First-principles data

monoclinic FeRuIr4 [No. 10]
functional: PBEsol+DMFT
maximum dynamically screened moment of a d shell in the paramagnetic state: 1.154 μ_B
largest instantaneous d-shell magnetic moment: 2.149 μ_B
ratio of the quasiparticle effective mass to the band mass: 1.577

tetragonal WMn2Ge [No. 123], +2.25% equibiaxial strain in (001)
functional: PBEsol+DMFT
maximum dynamically screened moment of a d shell in the paramagnetic state: 0.483 μ_B
largest instantaneous d-shell magnetic moment: 2.003 μ_B
ratio of the quasiparticle effective mass to the band mass: 1.502

tetragonal CoPt6Sn [No. 123], under biaxial strain of +2% in the (001) plane, other dimensions fixed
functional: PBEsol+DMFT
maximum dynamically screened moment of a d shell in the paramagnetic state: 1.851 μ_B
largest instantaneous d-shell magnetic moment: 2.001 μ_B

monoclinic NaCuMnSe2 [No. 8], +0.8% equibiaxial strain in (001)
functional: PBEsol+DMFT
maximum dynamically screened moment of a d shell in the paramagnetic state: 4.754 μ_B
largest instantaneous d-shell magnetic moment: 4.780 μ_B

orthorhombic CsRbNiBr5 [No. 44]
functional: PBEsol+DMFT
maximum dynamically screened moment of a d shell in the paramagnetic state: 1.090 μ_B
largest instantaneous d-shell magnetic moment: 1.429 μ_B

C4H24Cl2N8NiO8Se4 [P-1]
functional: PBEsol+DMFT
maximum dynamically screened moment of a d shell in the paramagnetic state: 1.836 μ_B
largest instantaneous d-shell magnetic moment: 1.884 μ_B

tetragonal Co4CuAl3 [No. 99]
functional: PBEsol+DMFT
maximum dynamically screened moment of a d shell in the paramagnetic state: 1.430 μ_B
largest instantaneous d-shell magnetic moment: 1.805 μ_B
ratio of the quasiparticle effective mass to the band mass: 3.346

orthorhombic Cr3Al2B2 [No. 65], +1% equibiaxial strain in (001)
functional: PBEsol+DMFT
remark: not the ground state
maximum dynamically screened moment of a d shell in the paramagnetic state: 2.565 μ_B
largest instantaneous d-shell magnetic moment: 3.027 μ_B

sigma-Ni2P2O7
functional: PBEsol+DMFT
remark: not the ground state
maximum dynamically screened moment of a d shell in the paramagnetic state: 1.896 μ_B
largest instantaneous d-shell magnetic moment: 1.923 μ_B

tetragonal CoCu3Pt4 [No. 123], lattice parameters set to CoCu3Al4 values
functional: PBEsol+DMFT
maximum dynamically screened moment of a d shell in the paramagnetic state: 1.774 μ_B
largest instantaneous d-shell magnetic moment: 1.970 μ_B

trigonal BaMn2F6 [No. 162]
functional: PBEsol+DMFT
maximum dynamically screened moment of a d shell in the paramagnetic state: 4.919 μ_B
largest instantaneous d-shell magnetic moment: 4.927 μ_B

tetragonal Co8Li3ZnGe4 [No. 139]
functional: PBEsol+DMFT
maximum dynamically screened moment of a d shell in the paramagnetic state: 0.145 μ_B
largest instantaneous d-shell magnetic moment: 1.362 μ_B
ratio of the quasiparticle effective mass to the band mass: 1.471

trigonal Mo2PtS6 [No. 164]
functional: PBEsol+DMFT
maximum dynamically screened moment of a d shell in the paramagnetic state: 0.136 μ_B
largest instantaneous d-shell magnetic moment: 1.809 μ_B
ratio of the quasiparticle effective mass to the band mass: 1.145

orthorhombic Ba4Sr6CoPd [No. 47]
functional: PBEsol+DMFT
maximum dynamically screened moment of a d shell in the paramagnetic state: 0.924 μ_B
largest instantaneous d-shell magnetic moment: 1.238 μ_B
ratio of the quasiparticle effective mass to the band mass: 1.523

CuAl2O4 [Fd-3m], +1% uniaxial strain along [111], other dimensions held
functional: PBEsol+DMFT
maximum dynamically screened moment of a d shell in the paramagnetic state: 0.947 μ_B
largest instantaneous d-shell magnetic moment: 0.975 μ_B

tetragonal LuFeNSe [No. 123]
functional: PBEsol+DMFT
remark: not the ground state
maximum dynamically screened moment of a d shell in the paramagnetic state: 3.708 μ_B
largest instantaneous d-shell magnetic moment: 3.752 μ_B